Simulation summary

Compound; Space group; Case; Theory; Remark; Result; observed
β-WP₂(010) surface; -; 11.1 Å thick layer; DFT-PBEsol; -; γ_surf 1.71 J/m^2; -
TiZrBa₂O₆; P4mm, #99; neutral vacant O site (VO) (next to 1 Ti), vs. pure elements, 30 atoms/cell; MACE-MPA-0+D3(BJ) (machine-learned potential); -; formation energy 5.23 eV; -
Sn3GeS4Se4; P3m1; sheet, 1 layer; DFT (LDA); doubtful; EA 5.94 eV; -
Ca2NH; P-3m1; (10-10) surface, 9.0 Å film; HSE06@PBE; -; EA 1.08 eV; -
rock-salt HfN; Fm-3m; neutral N vacancy, 32-atom cell, N-rich; PET-OMAD-S (machine-learned potential); -; formation energy 3.25 eV; -
anatase-type ZrO₂; -; Y substituting for Zr (YZr), 1 in every 10 substituted; DFT-PBEsol; -; "calculated widest gap in the density of states around EF 3.968 eV; calculated gap between the highest occupied and lowest unoccupied levels 0.000 eV"; undoped ZrO2 (phase not stated): band gap = 5.8 eV
CrTiSe₂(112̄0) surface; P3̄m1, #164; 5.4 Å thick layer; DFT-PBEsol; -; WF 4.22 eV; -
Na₃BN₂; P2₁/c, #14; neutral native B interstitial (Bᵢ), vs. pure elements, 24 atoms/cell; PBE+D3(BJ); doubtful: it includes the strain energy of another functional's geometry; formation energy 2.54 eV; -
SnZrS₄; P3̄m1, #164; -; HSE06@PBE; -; "calculated widest gap in the density of states around EF 1.771 eV; calculated gap between the highest occupied and lowest unoccupied levels 1.771 eV"; -
β-Ge₃N₄; -; -; LAK; doubtful: it includes the strain energy of another functional's geometry; heat of formation -0.16 eV per atom; Ge3N4 (phase not stated): formation enthalpy = -67 kJ/mol (298 K)
SnScSe₂I; I4̄m2, #119; Al substituting for Sn (AlSn), 1 in every 5 substituted; vdW-DF-cx; -; "calculated widest gap in the density of states around EF 0.572 eV; calculated gap between the highest occupied and lowest unoccupied levels 0.000 eV"; -
Al₄GaP₄As(010) surface; Cm, #8; 3.9 Å thick layer; HSE06@PBE; -; calculated direct band gap 3.003 eV; -
HgCd₄Te₅(100) surface; I4̄, #82; 10.3 Å thick layer; RPBE; doubtful: it includes the strain energy of another functional's geometry; γ_surf 0.38 J/m^2; -
NbTaY₂O₈; C2, #5; neutral native Nb interstitial (Nbᵢ), vs. pure elements, 24 atoms/cell; DFT-PBEsol; -; formation energy 3.17 eV; -
ZnNiMn₂(110) surface; P4/mmm, #123; 8.2 Å thick layer; DFT-PBEsol; -; "average distance from each atom to its closest neighbor 2.457 Å; slab thickness between the outermost nuclei 6.301 Å; closest atom–atom distance 2.363 Å"; -
WTaSSe₃; P3m1, #156; neutral vacant Ta site (VTa), cell size N_atoms = 24; optB88-vdW; -; electronic DOS in a window of about ±0.4 eV centered on the Fermi energy 0.297 states/eV per atom; -